Computed values

We ran PBE on K2Eu2OS2 [I4/mmm, #139] and found that its volume is 26.5 Å³ per atom.